Simulation summary

Al2LiN6TaW2 [Cmc21]
functional: DFT-r2SCAN
electronic dielectric permittivity ε_el (r2SCAN meta-GGA): 10.61